HSE06+D3 gives Sc4S4TeSe (space group C2/m) an average distance from the Sc site to its first coordination shell of 2.568 Å.